Within DFT (r2SCAN), amorphous Fe65B24Ni11 (remark: a learned potential made the glass) is found to have a Young's modulus of elasticity of 157.809 GPa.

Within DFT (r2SCAN), Fe62Si15P23 glass (at.%) (remark: a learned potential made the glass) is found to have a Young's modulus of elasticity of 144.328 GPa.

amorphous Fe56B22P22 was studied in DFT (r2SCAN) (remark: a learned potential made the glass), where its Young's modulus of elasticity equals 146.664 GPa.

Within DFT (r2SCAN), amorphous Fe68B17Ti15 (remark: a learned potential made the glass; the density missed its lab check) is found to have a Young's modulus of elasticity of 134.124 GPa, a mean coordination by solid-angle shells of 12.235 and a mean bond length by solid-angle shells of 2.533 Å.